{"formula": "1L-PdS2/1L-ZrSSe", "xc": "r2SCAN+rVV10 with HSE06 band edges", "remark": "this method failed a lab check: barrier for holes", "valence band offset ΔE_v (positive if lower in PdS2) [eV]": -0.0603}
{"formula": "Im-3m K(100) on Cmc21 Bi2GeO5(100)", "xc": "r2SCAN+rVV10 with HSE06 band edges", "remark": "this method failed a lab check: a barrier's change between two metals on one substrate", "electron Schottky barrier [eV]": 0.562, "hole Schottky barrier [eV]": 2.97}
{"formula": "Mo5Ge3(110)/Bi(01-12) interface, lattice match 2", "xc": "r2SCAN+rVV10", "work of separation W_sep [J m-2]": 1.86, "closest atomic contact across the interface [Å]": 2.84, "Φ(Mo5Ge3) − Φ(Bi) [eV]": 0.401}
{"formula": "LaMg(111)/TiSi2(010) (Fddd) interface", "xc": "r2SCAN+rVV10", "work of separation W_sep [J m-2]": 2.52, "closest atomic contact across the interface [Å]": 2.63, "Φ(LaMg) − Φ(TiSi2) [eV]": -1.89}